Simulation summary

Formula, Space group, Theory, Result
orthorhombic FePd6Cu5, "Cmmm, #65", DFT-r2SCAN, modulus of elasticity in shear 52.0 GPa; Young's modulus E 142 GPa; Poisson ratio 0.36; density 10.5 g/cc; bulk modulus of elasticity 175 GPa; A^U 5.0
U2Ru3Si5, C2/c, DFT-r2SCAN, 6d-projected electron count per U site in the occupied bands 2.9; normalized first moment of the occupied U 6d projected density of states about EF -3.31 eV; 5f-projected electron count per U site in the occupied bands 2.9; normalized first moment of the occupied U 5f projected density of states about EF -0.72 eV; 4d-projected electron count per Ru site in the occupied bands 7.4; normalized first moment of the occupied Ru 4d projected density of states about EF -2.88 eV
tetragonal La8BiSb5, "I-4, #82", r2SCAN+rVV10, Bader volume averaged over La sites 25.8 Å3; Bader volume averaged over Bi sites 43.0 Å3; Bader volume averaged over Sb sites 41.5 Å3
Sc2Ag3Ga2, Cmmm, DFT-r2SCAN, volume 18.2 Å3/atom